At the rev-vdW-DF2 level, the reaction step from N(CH3)2* and N2H4* to HN(CH3)2* and NH2NH* on the Mo(321) facet (remark: not checked against measurements) shows a ΔE_rxn (species adsorbed separately) of 0.07 eV.
According to RPBE//r2SCAN+rVV10, the reaction Ru(EtCp)(NC4H4) → Ru(NC4H4)* + EtCp* (Ru(EtCp)(NC4H4) = (ethylcyclopentadienyl)(pyrrolyl)ruthenium) on bare Cu(111) (0.88 nm² cell) (remark: not checked against measurements) has a reaction energy before product desorption, relative to the separated reactants of 2.35 eV.
At the rev-vdW-DF2//r2SCAN+rVV10 level, the reaction [C7H5O]* + HfCp(NMe2)3 → NMe2* + [C7H5O]Hf(C5H5)(NMe2)2* (HfCp(NMe2)3 = (cyclopentadienyl)tris(dimethylamido)hafnium) at a full inhibitor layer of benzaldehyde (bound by benzaldehyde → C7H5O* + ½ H2; 2.5 per nm²), less one molecule per cell, on clean Ru(0001) (simulation cell cross-section 1.57 nm²) (remark: not checked against measurements) shows a reaction energy before product desorption, relative to the separated reactants of -1.12 eV.
According to r2SCAN+rVV10//rev-vdW-DF2, bond cleavage in TaCl5* yielding TaCl4* + Cl* on ε-TaN(10-11) terminated by N atoms (remark: this method puts whole depositions too far uphill) has a ΔE_rxn (species adsorbed separately) of -1.93 eV.
According to rev-vdW-DF2//r2SCAN+rVV10, the reaction OMe* + H* → MeOH (ligand's removal by adsorbed hydrogen; following MeOH → OMe* + H*) on clean Ir(111) (periodic surface cell, 1.02 nm²) (remark: not checked against measurements) has an energy change of reaction, final state = separated products of 0.30 eV, a reaction energy to the adsorbed products, before desorption of -0.35 eV and an energy required to desorb the gaseous product of 0.65 eV.
At the r2SCAN+rVV10 level, the reaction Ru(C5H5)* + H2 → RuH* + CpH on amorphous Si3N4 with 4.3 NH2 and 4.3 NH per nm², carrying the product of N-H* + RuCp2 → N-Ru(C5H5)* + CpH (simulation cell cross-section 1.16 nm²) (remark: not checked against measurements; its edge-sharing tetrahedra may be unusually reactive; one patch of a glass that a learned potential made; the reference surface relaxed to a lower form; the slab has a lower form; the surface rearranged as it relaxed) shows a ΔE_rxn (separated reactants → separated products) of 2.93 eV.
According to RPBE//rev-vdW-DF2, the reaction CH2C(O)CHC(C)O* → CHC(O)CHC(C)O* + H* on Rh(211) (remark: not checked against measurements) has a ΔE_rxn (species adsorbed separately) of 0.39 eV.
At the r2SCAN on r2SCAN+rVV10 geometries level, the reaction Si-C + NH3 → Si-NH2 + H-C of one molecule with one Si-C bond in hydrogenated amorphous silicon carbon nitride (SiCN:H) with 39 at.% H (model composition Si36N22C28H54) (averaged over 3 representative bonds) (remark: the same calculation in r2SCAN+rVV10 missed its lab check on reaction energies; the glass is a bond-switching model) shows a reaction energy ΔE referenced to the isolated molecule and the bare glass, negative if favorable of 1.73 eV.